First-principles data

Formula & Space group & Case & Theory & Remark & Specific surface energy [J m⁻²] \\
\hline
LaNiGa$_2$ (100) surface & Cmmm & 8.5 Å film & DFT-PBE & - & 1.1 \\
calcium hydride fluoride (110) surface & F$\bar{4}$3m & 9.7 Å film & DFT-PBE & - & 0.5 \\
In2SiS & R3m & (11-20) surface, 6.4 Å film & PET-OMAD-S (machine-learned potential) & - & 0.5 \\
Sc$_2$AlIn$_3$N$_6$ (010) surface & C2/m & 14.3 Å film & DFT-r2SCAN & doubtful: it includes the strain energy of another functional's geometry & 2.0 \\